Simulation summary

Calculations on TiW₂SnS₈ [#12] with DFT-r2SCAN yield a volume of 20.8 A^3/atom.

With PET-MAD-S 1.6+D3(BJ) (machine-learned potential), we obtain for WMoS2Se2 [Cm] a volume of 19.3 A^3/atom.

With DFT-r2SCAN, we obtain for HgZnTe₂ [#115] a volume of 31.9 A^3/atom.

With PET-OMat-S (machine-learned potential), we obtain for HfTiAg [#107] a volume of 19.1 A^3/atom.

Calculations on WIrO4 [Cmmm] with DFT-PBE yield a volume of 11.3 A^3/atom.

Calculations on SnSi₃O₈ [#3] with MACE-MPA-0 (machine-learned potential) yield a volume of 8.9 A^3/atom.

Calculations on InAl₄N₅ [#12] with MACE-MPA-0+D3(BJ) (machine-learned potential) yield a volume of 9.1 A^3/atom.

With DFT-PBEsol, we obtain for Al₂HfO₅ [#63] a volume of 11.0 A^3/atom.